Computed values

Formula; Symmetry; System; Method; Remark; Result
amorphous TiO2 with 4.1 OH per nm²; -; "reaction Ru(tmm)(CO)3 → Ru(tmm)(CO)2* + CO (Ru(tmm)(CO)3 = tricarbonyl(trimethylenemethane)ruthenium) at a full inhibitor layer of pyridine (bound by pyridine + H* → C5H6N*; 1.4 per nm²), 1.46 nm² cell"; r2SCAN+rVV10; "an unconfirmed saddle; one patch of a glass that a learned potential made; the reference layer relaxed to a lower form"; "Bader net atomic charge of the reacting O at the saddle point -1.18 e; Bader net atomic charge of the reacting Ru at the saddle point 0.89 e; Bader net atomic charge of the reacting C at the saddle point 1.17 e"
initially adsorbate-free monoclinic ZrO₂(1̄11) after uptake of 3.0 HBr per nm²; -; lateral cell area of 1.33 nm²; r2SCAN+rVV10; "a rebuilt layer, which a real surface needn't reach; from a provisional projection"; "initial-state average ICOHP of the back bonds to O left unbroken, for surface Zr that gains 1 added Br neighbours -4.16 eV; bond-averaged ICOHP for intact back bonds from surface Zr with 1 added Br to neighboring O, after modification -4.11 eV"
W; Im3̄m, cubic; one hydrogen atom captured by a single vacancy; RPBE on rescaled r2SCAN geometries; "not checked against measurements; it has a very soft mode at the vacancy, so its vibrations are rough"; "log10 of the vacancy-to-host-atom ratio at which half of the hydrogen is trapped at 100 °C -18.4; log10 of the vacancy-to-host-atom ratio at which half of the hydrogen is trapped at 400 °C -10.6; log10 of the vacancy-to-host-atom ratio at which half of the hydrogen is trapped at 800 °C -7.1"
Mo(CO)₃(ads) → Mo(CO)₂(ads) + CO(ads) on hexagonal MoSi₂(101̄1) (Si termination); -; -; optB88-vdW//rev-vdW-DF2; "the same calculation in rev-vdW-DF2 missed its lab check; no saddle, and the path may rise further; the top lies below the separated reactants or products"; maximum energy along the proposed reaction path, relative to the adsorbed reactant 0.41 eV
interstitial hydrogen in amorphous indium gallium oxide (In:Ga = 1:5); -; -; DD-PBE0; "a learned potential made the glass; not checked against measurements"; "standard deviation among samples of the +1/-1 charge-state transition level, taking the energetically most favourable site for each charge and only hydridic H at charge -1 0.19 eV; standard deviation among samples of the (+1/-1) adiabatic transition level, each charge's most stable site 0.20 eV"
Sr₃Ti₂O₇ in the Ruddlesden-Popper structure; -; (001)-oriented film under 0% biaxial strain, space group I4/mmm; PBEsol; not checked against measurements; "lowest zone-centre optical mode frequency (24-atom cell, LO–TO splitting neglected) 51 cm⁻¹; frequency of the highest zone-center optical mode (24 atoms per cell, no LO/TO splitting) 814 cm⁻¹"
OH- and H-passivated Si(100)-(2×1) with one of each on every dimer and the OH groups lined up on a single side of the row; -; reaction O-H* + MoO2Cl2 → O-MoO2Cl* + HCl, 1.18 nm² surface unit cell, gas-phase pressure of 10 Pa; transition-state theory on rev-vdW-DF2//r2SCAN+rVV10; this method missed its lab check on sticking probabilities; "E_a(from adsorbed state, 250 °C) in the Arrhenius rate law 0.56 eV; log k (base 10, k in s⁻¹) for the surface reaction from the adsorbed state at 250 °C 7.4; log10 of the rate constant of the reverse reaction in s⁻¹ at 250 °C 10.8; log10 of the reaction probability per surface collision at 250 °C -3.7"
fully strained (unrelaxed in-plane) epitaxial Pt layer on Fe(100); -; -; rev-vdW-DF2; the same calculation in r2SCAN+rVV10 missed its lab check on wetting; "wetting energy per atom for monolayer 1 (relative to unstrained bulk metal, negative if wetting is favorable) -0.70 eV; differential formation energy per atom of monolayer 2 (reference: unstrained bulk metal) 0.14 eV; differential formation energy per atom of monolayer 3 (reference: unstrained bulk metal) 0.03 eV; formation energy of the first monolayer per unit area, from the bulk metal and the bare substrate -1.42 J m⁻²; energy per atom to bury the first monolayer beneath the top substrate layer 0.42 eV"
the gas-phase dissociative ionization e⁻ + Si(NCO)4 → Si(NCO)3 + NCO⁺ + 2 e⁻; -; -; ωB97M-V//ωB97X-D3(BJ); not checked against measurements; 0 K thermochemical limit for the reaction 17.04 eV
pristine C54-TiSi₂(001); -; "reaction Ru(dmpd)2 → Ru(dmpd)* + dmpd* (with further changes of bonds; Ru(dmpd)2 = bis(2,4-dimethylpentadienyl)ruthenium), lateral cell area: 1.57 nm²"; r2SCAN+rVV10; "other bonds change too; the saddle may be that of another motion; the slab has a lower form"; "Ru-C interatomic distance at the TS geometry (min. of 5 bonds broken in the reaction) 3.30 Å; longest of the 5 scissile Ru–C bond lengths in the TS geometry 4.86 Å; lower limit on the imaginary-mode wavenumber at the TS 45 cm⁻¹"
sphalerite-type Al₀.₇₅Sc₀.₂₅N with 6.25% Mg occupancy of the cation sites and a compensating vacancy fraction of 2.08% on the N sites; -; σ = 0, single SQS configuration, Al₃₃Sc₁₂Mg₃N₄₇; r²SCAN; not checked against measurements; E − E_wz 122.7 meV per formula unit
three-coordinated Si defect (2 × Si, 1 × O neighbors) near the interface of Si(001) with HfSiO₄; -; 0.7 Å into the Si from interface 1, the upper (001) face of Si against HfSiO4, total charge 0, reaction: Si• + H2 → Si-H + H; HSE06; "one path at one site in one model; the released atom ends up bonded, not free; this method missed its lab check"; activation energy of the forward reaction 0.68 eV